First-principles data

- Ba6MgZnS8 [R32]: HISS+SOC calculated E_gap 3.25 eV
- ordered Sr₀.₅Ca₀.₅Cl₂ [P4/mmm], 1 + 1 superlattice: r²SCAN (remark: doubtful) effective mass of electrons 0.72 m₀
- Cu2 Ti1 Y1 [P4/mmm], on the lattice of YTiRu2: r²SCAN net magnetization 0.17 Bohr magnetons per atom
- Ge1 In1 P1 [Cm]: GGA-PBEsol average distance from the P site to its 13 nearest neighbors 3.034 Å